{"compound": "BeHgS2", "space_group": "Pna21", "system": "(100) surface, 9.6 Å film", "method": "r²SCAN", "surface energy [J/m²]": 0.35}
{"compound": "(11-20)-oriented Al4Ge2NiY surface", "space_group": "R-3m, No. 166", "system": "film thickness 8.1 Å", "method": "r²SCAN", "surface energy [J/m²]": 1.40}
{"compound": "Rb2NaMnH6", "space_group": "P-3m1", "system": "(11-20) surface, 5.9 Å film", "method": "PBEsol", "surface energy [J/m²]": 0.24}
{"compound": "(110)-oriented CuMg4O5 surface", "space_group": "I4/mmm, No. 139", "system": "film thickness 8.4 Å", "method": "LDA", "remark": "doubtful: it includes the strain energy of another functional's geometry", "surface energy [J/m²]": 1.24}
{"compound": "(100)-oriented Ge5Y2 surface", "space_group": "Pmmn, No. 59", "system": "film thickness 7.8 Å", "method": "HSE06", "remark": "doubtful: it includes the strain energy of another functional's geometry", "surface energy [J/m²]": 0.94}
{"compound": "(110)-oriented Ni5Pt4 surface", "space_group": "C2/m, No. 12", "system": "film thickness 6.7 Å", "method": "SevenNet-l3i5 (machine-learned potential)", "surface energy [J/m²]": 2.18}
{"compound": "(100)-oriented CuFeSb surface", "space_group": "P4/nmm, No. 129", "system": "film thickness 5.8 Å", "method": "PET-OMat-S (machine-learned potential)", "surface energy [J/m²]": 1.03}
{"compound": "(110)-oriented HfMgPt2Sb2 surface", "space_group": "I-42d, No. 122", "system": "film thickness 8.9 Å", "method": "PET-MAD-S 1.6 (machine-learned potential)", "surface energy [J/m²]": 1.22}
{"compound": "(11-20)-oriented F6RbRu surface", "space_group": "R-3m, No. 166", "system": "film thickness 3.9 Å", "method": "r²SCAN", "surface energy [J/m²]": 0.12}
{"compound": "(110)-oriented Mg3Pd4Ta surface", "space_group": "P4/mmm, No. 123", "system": "film thickness 6.2 Å", "method": "HSE06", "remark": "doubtful: it includes the strain energy of another functional's geometry", "surface energy [J/m²]": 1.40}
{"compound": "Hf4TaN4", "space_group": "I4/m", "system": "(001) surface, 4.5 Å film", "method": "WC", "remark": "doubtful: it includes the strain energy of another functional's geometry", "surface energy [J/m²]": 2.03}
{"compound": "PtAg2Cu3", "space_group": "Pmmm", "system": "(110) surface, 8.8 Å film", "method": "r²SCAN", "surface energy [J/m²]": 1.18}